Cu$_{6}$SnWS$_{8}$ (P$\bar{4}$m2) by r2SCAN => density 5.21 g/cm³, energy above competing phases 51 meV/atom, cohesive energy 4.08 eV/atom; vs expt.: Cu6SnWS8 (kiddcreekite, F-43m): density = 4.88 g/cm³
Ta$_{3}$Sb (P4/nmm) by r2SCAN => density 13.43 g/cm³, energy above competing phases 90 meV/atom, cohesive energy 6.68 eV/atom, states at Fermi level 0.66 per eV per atom
Ti$_{7}$C$_{6}$N (R$\bar{3}$) by r2SCAN => density 4.98 g/cm³, energy above competing phases 0 meV/atom, cohesive energy 7.09 eV/atom, states at Fermi level 0.16 per eV per atom
Ag$_{4}$CrF$_{7}$ (P2$_{1}$) by r2SCAN => density 6.11 g/cm³, energy above competing phases 18 meV/atom, cohesive energy 3.58 eV/atom
SrSn$_{2}$P$_{2}$ (R$\bar{3}$m) by r2SCAN+rVV10 => density 4.98 g/cm³, energy above competing phases -26 meV/atom, cohesive energy 3.80 eV/atom, states at Fermi level 0.03 per eV per atom
Ag$_{8}$Ru$_{8}$O$_{27}$ (C222) by r2SCAN => density 6.78 g/cm³, energy above competing phases 25 meV/atom, cohesive energy 4.22 eV/atom, states at Fermi level 0.40 per eV per atom
Ca16PtS15 (Im-3m) by r2SCAN => density 2.95 g/cm³, energy above competing phases 24 meV/atom, cohesive energy 4.94 eV/atom
NbRhSn half-Heusler by r2SCAN => density 8.91 g/cm³, energy above competing phases -171 meV/atom, cohesive energy 5.62 eV/atom; vs expt.: density = 9.06 g/cm³ (AgAsMg type, powder, X-ray density)
FeB$_{2}$ (Pnma) by r2SCAN => density 6.06 g/cm³, energy above competing phases 40 meV/atom, cohesive energy 5.80 eV/atom
RhAsSe (P213) by r2SCAN+rVV10 => density 8.09 g/cm³, energy above competing phases 10 meV/atom, cohesive energy 4.53 eV/atom; vs expt.: RhAsSe (pyrite type, Pa-3): density = 8.16 g/cm³ (298 K, X-ray density)
CsRbNi$_{9}$In$_{11}$ (R3m) by r2SCAN+rVV10 => density 7.24 g/cm³, energy above competing phases 15 meV/atom, states at Fermi level 0.46 per eV per atom
CsAsS6 (Pmn21) by r2SCAN+rVV10 => density 2.90 g/cm³, cohesive energy 3.17 eV/atom